## dimer-reconstructed Si(100)-(2×1) surface with each dimer atom capped by one Cl, etch step (*Si)2(*SiCl)Si• + SF4(g) → (*Si)2(*SiCl)SiF + SF3(g) (the dangling bond taking F from SF4), 1.18 nm² surface cell
HSE06-D3(BJ)//r²SCAN+rVV10 with a ωB97M-V cluster correction results
remark: not checked against measurements
adsorption energy before reaction (negative if bound): -0.07 eV
reaction energy (from the separated reactants to the separated products): -1.65 eV
reaction energy (from the separated reactants to the adsorbed products, before desorption): -1.86 eV
desorption energy of the gaseous product: 0.22 eV

## α-cristobalite SiO$_2$(101) with 4.9 single Si-OH groups per nm², reaction O-BCl2* + H2O → O-BCl(OH)* + HCl (co-reactant's ligand exchange; following O-H* + BCl3 → O-BCl2* + HCl; the grafted B is bonded to one O of the surface), 1.63 nm² surface cell
HSE06-D3(BJ)//r²SCAN+rVV10 results
remark: not checked against measurements
adsorption energy before reaction (negative if bound): -0.94 eV
reaction energy (from the separated reactants to the separated products): -0.45 eV
reaction energy (from the separated reactants to the separated products, at the best site found): -0.62 eV
reaction energy (from the separated reactants to the adsorbed products, before desorption): -0.89 eV
desorption energy of the gaseous product: 0.44 eV

## β-phase Si$_3$N$_4$(0001) with surface group densities of 6.0 nm⁻² (NH$_2$) and 6.0 nm⁻² (NH), reaction N-Hf(C5H5)(NMe2)2* + N2H4 → N-Hf(C5H5)(NMe2)(NHNH2)* + HNMe2 (co-reactant's ligand exchange; following N-H* + HfCp(NMe2)3 → N-Hf(C5H5)(NMe2)2* + HNMe2; the grafted Hf is bonded to one NH of the surface), 1.50 nm² surface cell
RPBE//r²SCAN+rVV10 results
remark: not checked against measurements
adsorption energy before reaction (negative if bound): 0.12 eV
reaction energy (from the separated reactants to the separated products): -0.44 eV
reaction energy (from the separated reactants to the separated products, at the best site found): -0.43 eV
reaction energy (from the separated reactants to the adsorbed products, before desorption): 0.82 eV
desorption energy of the gaseous product: -1.26 eV

## Si$_{0.5}$Ge$_{0.5}$(100) (2×1) reconstruction with one F on each atom of the dimers, etch step F2(g) → F (on a further Ge) + F (on its neighbour Ge and a further Ge), with the surface's Ge-Ge parted (the first reaction of F2 near the Si-Ge back bond of (*Ge)(*Si)SiF2; once the site has reacted with 1 F2), Si site with initial bonds d(Si–F) = 1.59 and 1.59 Å, d(Si–Si) = 2.34 Å, d(Si–Ge) = 2.38 Å, A$_{cell}$ = 1.22 nm²
r²SCAN+rVV10 results
remark: not checked against measurements; one random arrangement of the alloy
adsorption energy before reaction (negative if bound): -0.23 eV
reaction energy (from the separated reactants to the product): -4.73 eV

## otherwise H-terminated 4H-SiC(11$\bar{2}$0), reaction H2O(g) → OH* + H* (dissociative adsorption; OH goes to the Si atom and H to the C atom) at two bonded surface atoms (bare Si and bare C), 1.07 nm² surface cell
rev-vdW-DF2//r²SCAN+rVV10 results
remark: not checked against measurements
adsorption energy before reaction (negative if bound): -0.89 eV
reaction energy (from the separated reactants to the product): -3.74 eV

## dimer-reconstructed Ge(100)-(2×1) surface with each dimer atom capped by one Cl, etch step (*Ge)2GeCl2 + Cl2(g) → (*Ge)GeCl3 + *GeCl (Cl2 breaking the Ge-Ge back bond; once the site has reacted with 1 Cl2), 1.28 nm² surface cell
RPBE//r²SCAN+rVV10 results
remark: not checked against measurements; includes the strain of a crowded layer
adsorption energy before reaction (negative if bound): 0.16 eV
reaction energy (from the separated reactants to the product): -1.13 eV